DFT results

LDA gives VMo3C2 (space group Pc, No. 7) (-2% equibiaxial strain in (001)) a density of states within about 0.4 eV of the Fermi level of 0.554 states/eV per atom.

GFN1-xTB (tight binding) gives InGa3AlN5 (space group R3m, No. 160) a lowest optical phonon at the zone centre (negative if imaginary) of 51.86 cm⁻¹.

PET-MAD-S 1.6+D3(BJ) (machine-learned potential) predicts that In3GaTeSe3 (space group P3m1) has a shear modulus (Hill average) of 15.41 GPa, a Young's modulus (Hill average) of 39.02 GPa, an elastic constant C11 of 69.14 GPa, an elastic constant C12 of 21.38 GPa, an elastic constant C13 of 10.95 GPa and an elastic constant C33 of 38.72 GPa.

r²SCAN+D3(BJ) predicts that CrI2 (space group P21, No. 4) (+4.5% equibiaxial strain in (010)) has a longest distance from I to its first shell of neighbours of 2.785 Å and a strain normal to the (010) plane of -2.801 %.

LDA predicts that HfSnO4 (space group Cmmm, No. 65) has a hole mass (harmonic mean over directions) of 1.621 m_e.

MACE-MPA-0 (machine-learned potential) predicts that Ir2Pd2GeSi (space group P3m1, No. 156) (+0.5% equibiaxial strain in (10-10)) has a volume of 15 Å³ per atom.

GGA-PBEsol gives a two-dimensional structure of HfS2 (in-plane uniaxial ε = +3%, ⊥ shortest lattice translation, other dimensions kept constant) a lowest optical phonon at the zone centre (negative if imaginary) of 147.8 cm⁻¹.

GGA-PBE predicts that SnGe2O6 (space group C2, No. 5) has a volume of 16 Å³ per atom.

PW91 gives RuRhAl2 (space group P4/mmm, No. 123) (uniaxially strained by +2% along [110]) a theoretical band gap of 0.0 eV.

GGA-PBE gives VMo3Ge4Si4 (space group Imm2, No. 44) (+1.2% equibiaxial strain in (001)) a density of states within about 0.4 eV of the Fermi level of 0.304 states/eV per atom, an energy relative to the unstrained cell of 4.761 meV/atom and a mean in-plane stress, positive in tension of 4.430 GPa.

rigid-ion Morse (force field) predicts that rutile SnO2 (initially in the rutile phase) has an elastic constant C44 of 125.5 GPa. When it is measured, the C44 is 103.1 GPa (cassiterite (rutile structure), 298 K).

HSE06@PBE predicts that zircon-type ZrSiO4 (biaxially strained by +3% in the (100) plane, cell otherwise fixed) has a theoretical band gap of 6.4 eV. As measured, unstrained ZrSiO4 (body-centred tetragonal, I41/amd) has a band gap of 6.5 eV (approximate).

WC predicts that Cr3Fe3Ga2C2 (space group P-4m2, No. 115) has a magnetic moment of 0.7 μB per atom.

GGA-PBEsol predicts that Mn2S3 (space group R-3c) has a lattice constant a of 5.683 Å, a lattice constant c of 15.54 Å, a density of 4.725 g/cm³ and a mean distance to the nearest neighbour of 2.270 Å.

GGA-PBEsol gives InGa3P4 (space group Cm) (+1.2% biaxial strain in the (100) plane) a hole mass (harmonic mean over directions) of 0.188 m_e, an energy relative to the unstrained cell of 3.080 meV/atom and a mean in-plane stress, positive in tension of 2.020 GPa.

PET-OMat-S (machine-learned potential) predicts that Au4PbSiP2Sb2 (space group Amm2, No. 38) has a volume of 24 Å³ per atom.